First-principles data

BaAu2GaAl (space group I-4m2, #119), neutral H in an interstitial position (H(i)), pure-element reservoirs, 25-atom supercell by SOGGA11 (remark: doubtful: it includes the strain energy of another functional's geometry) → ΔEf -0.01 eV
MgInAl (space group I4mm, #107), neutral Mg-on-Al antisite defect (MgAl), pure-element reservoirs, 27-atom supercell by OFR2 (remark: doubtful: it includes the strain energy of another functional's geometry) → ΔEf -0.31 eV